Simulation summary

Formula, Symmetry, Case, Theory, Remark, Result
the reaction Al(CH3)2Cl2* + Cu* → Al(CH3)Cl2* + Cu(CH3)* on Al-terminated θ-CuAl2(001), -, -, RPBE//rev-vdW-DF2, the surface itself rearranges, transition-state energy relative to the separately adsorbed reactants 0.84 eV
amorphous hydrogenated silicon carbonitride (a-SiCN:H) containing 21 at.% hydrogen (Si46N32C26H28 model), -, "one NH3 molecule, diffusion bottleneck of a single cell, in an Si11C5N6 ring, centered 1.79 Å from the closest atom of the guest-free glass, closest contact d(H–N) = 1.85 Å", r2SCAN+rVV10, "not checked against measurements; the glass is a bond-switching model; for the intact gas, which may also react with the glass; counted from a lower form of the glass", Ea for diffusion (highest transition state on the easiest route through the glass vs. the most stable site) 2.21 eV
S vacancy near the interface of amorphous HfO2 on monolayer WS2, -, "1.5 Å into the monolayer WS2 from interface 1, at a site bonded to 3 W, Fermi level at the VBM of monolayer WS2, against orthorhombic S8", HISS, one site in one model; not checked against measurements, E_form(q = 0) 3.34 eV; E_form(q = -1) 4.81 eV; E_form(q = -2) 7.07 eV
"Ni–Rb pair (neutral atoms, isolated)", -, lowest-energy electronic state found, scalar-relativistic r2SCAN, -, HOMO level at 0.6 Å separation -2.45 eV; HOMO level at 0.7 Å separation -2.69 eV; HOMO level at 0.8 Å separation -2.69 eV; HOMO level at 0.9 Å separation -2.83 eV; HOMO level at 1 Å separation -2.96 eV; HOMO level at 1.1 Å separation -3.02 eV
intermetallic LuRhIn, No. 62, "geometry optimized at the r²SCAN level, axis convention b < a < c", r²SCAN, -, Fermi velocity averaged over the Fermi surface 5.46 ×10⁵ m/s
clean Si0.5Ge0.5(001)-2×1, -, "band of the bend of SiH bonded to two Cl and Si (the higher in wavenumber of 2 such; one mode per cell) at the reacting site after the step SiH2Cl2(g) → SiHCl2* + H* (at the two atoms of one dimer (bare Si and bare Si)), simulation cell of 2.5 nm²", PBEsol, not checked against measurements; the product may have lower forms, infrared intensity per cell for polarization perpendicular to the surface 1.5 km/mol
polar orthorhombic ZrO2, -, point defect C_{Zr}, r²SCAN, -, QTAIM charge of the C atom with the defect in the +4 charge state 2.34 e; QTAIM charge of the C atom with the defect in the +3 charge state 2.33 e; QTAIM charge of the C atom with the defect in the 0 charge state 2.33 e; QTAIM charge of the C atom with the defect in the -2 charge state 1.21 e
W_6/GaN(10-10) (clean surface), -, "adsorption only, no surface reaction", PBEsol, "the same calculation in r2SCAN+rVV10 missed its lab check; a larger cell may hold a lower, longer shape; the flat form isn't level", energy of the heaped or upright form less the flat-lying form -0.09 eV
clean Si(100)-p(2×2) with buckled dimers, -, "C atom (in C3H9Si; bonded to 3 H and Si; one of 3 alike) of the adsorbed product of the step SiMe3(NMe2) → SiMe3* + NMe2*, surface concentration Γ = 0.85 nm⁻²", r2SCAN+rVV10, the product may have lower forms, "d_C-H 1.09 Å; d_C-Si 1.88 Å; height along the surface normal, measured from the adsorbate-free slab's topmost heavy atom 2.7 Å"
elementary step HI* + O* → OH* + I* on TaSi2(10-12) with Si termination, -, -, RPBE//rev-vdW-DF2, the surface itself rearranges, transition-state energy relative to the separately adsorbed reactants 0.16 eV
methylated amorphous SiO2 with 2.8 Si-CH3/nm² and 1.4 OH/nm² (model of SiOCH), -, "hexafluoroacetylacetone (enol) adsorbed, supercell area of 1.45 nm²", transition-state theory on HSE06-D3(BJ)//r2SCAN+rVV10, not checked against measurements; one patch of a glass that a learned potential made; the slab may have a lower form, activation energy of non-dissociative desorption at 250 °C (Arrhenius) 0.66 eV; common logarithm of k_des in s⁻¹ for the molecularly adsorbed species leaving intact at 150 °C 10.3; common logarithm of k_des in s⁻¹ for the molecularly adsorbed species leaving intact at 250 °C 11.8; common logarithm of k_des in s⁻¹ for the molecularly adsorbed species leaving intact at 350 °C 12.8
short-circuited Ru(0001)/Hf0.5Zr0.5O2(111)/Ru(0001) capacitor with a polar Pca2_1 film, -, "hcp ruthenium strained onto a cation-ordered film of 6 cation planes, sharp-interface monodomain model, P relative to the cubic CaF₂-type structure, 1/2 hydrogen atom inserted per terminal cation at the upper interface, polarized from bottom to top", PBEsol on r2SCAN+rVV10 geometries, not checked against measurements; includes any change in the interface's reconstruction, "energy change from the stoichiometric interface (relative to H2 at 0 K, uncorrected) -0.61 eV per H added"
dissociation of adsorbed CNH to adsorbed NH and C on the Rh(111) surface with atomic carbon preadsorbed at a coverage of 4.0 nm⁻², -, A = 1.01 nm², optB88-vdW//rev-vdW-DF2, "the same calculation in rev-vdW-DF2 missed its lab check on clean surfaces' barriers; the layer rearranges into a higher form than its reference, and a lower one may exist; the barrier may be too high, as the path starts above the reactants' lowest state", activation energy of the reverse reaction from the separately adsorbed products 1.61 eV
ligand exchange reaction [Co(H2O)6]²⁺ + CH5N → [Co(CH5N)(H2O)5]²⁺ + H2O in water, -, "ligand, in any protonation state: methylamine", LC-ωPBE-D3(BJ)/SMD//B3LYP-D4 with no outer waters, the same calculation in ωB97M-V/SMD missed its lab check; the method's mean absolute error on like measurements is 8.8 log units, log10 of the complex formation constant at 25 °C 4.6
Ir, Fm-3m, "free-standing 0.67 nm thick (111) film, 3 atomic layers, with 7.8 F atoms/nm² adsorbed in an ordered layer on the top face, 300 K, current along [1-21]", r²SCAN, not checked against measurements, ballistic electrical conductance per unit width with a rigid -0.2 eV shift of the Fermi level 14.4 G₀/nm; ballistic electrical conductance per unit width with a rigid -0.1 eV shift of the Fermi level 14.5 G₀/nm; ballistic electrical conductance per unit width with a rigid +0.1 eV shift of the Fermi level 14.5 G₀/nm; ballistic electrical conductance per unit width with a rigid +0.2 eV shift of the Fermi level 14.5 G₀/nm
gas-phase negative ion formation via e⁻ + SiH(OH) → Si(OH) + H⁻, -, -, PBE0-D3(BJ)//ωB97X-D3(BJ), not checked against measurements, minimum energy thermochemically required for the reaction at 0 K 2.39 eV
Si–N bond cleavage in the silicon nitride cluster model SiF3-N(SiH3)2 by HF with acetic acid in aqueous solution, -, "3 additional explicit water molecules, 1 M preassociated etchant, associative pathway", r2SCAN-D4/SMD//B3LYP-D4, "this method missed its lab check; in ωB97M-V/SMD it lies below a neighboring minimum, so is no barrier from that side", Gibbs free energy of the fourth transition state (H transfer) relative to the separated reactants at 25 °C -31.8 kJ/mol
amorphous In-Ga-Zn oxide (In:Ga:Zn = 1:3:2), -, "O atom (bonded to 1 Ga and 2 Zn; 2.91 Å from the defect) at an O vacancy (charge +2; the missing O was bonded to 1 In and 3 Ga; nearest metals Ga at 2.2 Å, In at 2.3 Å, Ga at 2.5 Å, Ga at 2.6 Å and Ga at 3.0 Å)", HSE06 on r2SCAN geometries, "such values missed their lab check; a learned potential made the glass; the sign means little, as η is near 1", ¹⁷O quadrupole coupling constant (C_Q) 4.46 MHz
"TiN (100), bare", -, "HfCl4 adsorbed on a full inhibitor layer of 3-hexyne (bound by hexyne → C6H9* + ½ H2; 2.8 per nm²), less one molecule per cell,, supercell area of 1.78 nm²", r2SCAN+rVV10, not checked against measurements; its electronic state is in doubt, E_ads of the molecule (negative = bound) -2.06 eV
amorphous Si3N4 with 4.3 NH2 and 4.3 NH per 100 Å² of surface, -, "reaction N-H* + RuCpEt(CO)2 → N-RuEt(CO)2* + CpH (RuCpEt(CO)2 = dicarbonyl(cyclopentadienyl)(ethyl)ruthenium) at a full inhibitor layer of acetylacetone (enol) (bound by Hacac + NH2* → C5H7O2* + NH3; 3.4 per nm²), at a gas pressure of 10 Pa, in a 1.16 nm² simulation cell", transition-state theory on HSE06-D3(BJ)//r2SCAN+rVV10, "not checked against measurements; from a constrained structure, not a true saddle; its edge-sharing tetrahedra may be unusually reactive; one patch of a glass that a learned potential made; the slab has a lower form; with estimated vibrations", log10 of the rate constant from the adsorbed state in s⁻¹ at 250 °C -42.4
rutile SnO2, P42/mnm, "N on O's site next to N on O's site, in its lowest form at each charge", r²SCAN, not checked against measurements, "trap level Et − Ev (−/0) 1.53 eV; pressure dependence of the (0/-1) level above EV, d(ET − EV)/dP -1 meV/GPa; ∂(E_CBM − ε(0/-1))/∂P 55 meV/GPa"
zirconium nickel silicide (ZrNi2Si2), No. 139, -, RPBE, not checked against measurements, "(ρ₀λ)_a, constant mean free path 12.0 ×10⁻¹⁶ Ω m²; resistivity–mean free path product for transport along c, constant-λ approximation 7.43 ×10⁻¹⁶ Ω m²; (ρ₀λ)_avg, average over transport directions, constant mean free path 9.94 ×10⁻¹⁶ Ω m²"
C, No. 227, "substitutional Ge on the C site at the (111) intrinsic stacking fault, net charge 0, measured from its energy on the bulk site", PBEsol on rescaled r2SCAN geometries (VASP), not checked against measurements, relative energy of the site with local hexagonal stacking at a distance of 0.3 Å from the middle of the fault -0.486 eV; relative energy of the site with local hexagonal stacking at a distance of 1.8 Å from the middle of the fault -0.264 eV
"Pca2_1 HfO2:(Y,Ti) with 12.5% Y and 6.25% Ti on the cation sublattice and 3.12% charge-compensating V_O on the O sublattice", -, "relaxed lattice parameters and positions (zero stress), one Hf26Y4Ti2O62 SQS, no configurational averaging", r²SCAN, not checked against measurements; the polar phase is strongly distorted, unit-cell parameter a 5.216 Å; unit-cell parameter b 5.081 Å; cell length c 5.094 Å